Computed values

Sr2InGeSe5 (Cmc21, No. 36) by r²SCAN+rVV10 => shear modulus μ 22.1 GPa, Young's modulus 56.9 GPa, Poisson's ratio σ 0.29, D_calc 5.29 g/cm3, bulk modulus 42.6 GPa, universal anisotropy index A^U 1.0
Ti3PdO (titanium palladium oxide) (I4/mcm, No. 140) by r²SCAN => main component Vzz of the EFG tensor at O 1.10 ×10²¹ V/m², asymmetry parameter of the electric field gradient at O 0.00, modulus of the oxygen nuclear quadrupole coupling e²Qq/h 0.682 MHz, highest pure quadrupole resonance frequency of oxygen 0.205 MHz
Ni3Al2 intermetallic (Fdd2, No. 43) by r²SCAN => mean atoms-in-molecules (AIM) basin volume for Ni 15.3 Å³, mean atoms-in-molecules (AIM) basin volume for Al 5.9 Å³
ScIBr (P21/m) by r²SCAN+rVV10 => calculated minimum direct band gap 0.43 eV, calculated band gap with SOC 0.42 eV